Computed values

[HSE] CuMn15Se15I (Cm): calculated band gap = 2.60 eV
[r²SCAN] Pd2PtAs (Pnma): volume = 15.8 Å³ per atom
[r2SCAN+U] NiBi2O6 (#149): shear modulus = 58 GPa, Young's modulus = 152 GPa
[r²SCAN] Pt2TiLi(111) surface (#225): surface energy = 1.50 J/m²
[r2SCAN+rVV10] CsHf3Te3 (P63/m), (10-10) surface: surface energy = 0.23 J/m²
[r2SCAN+rVV10] CaThBr6 (Pmma): magnetic moment = 0.00 μB per atom
[r²SCAN] Fe6GeSb3 (#160): calculated band gap = 0.00 eV
[r²SCAN] Mg5N3(010) surface (#63): adsorption energy of whole CH4 in r2SCAN = -0.10 eV